Simulation summary

crystal  space group  method  longitudinal elastic stiffness given to AMSET [GPa]
BiAlTeO6  P312, #149  strained cells' stresses (r²SCAN)  259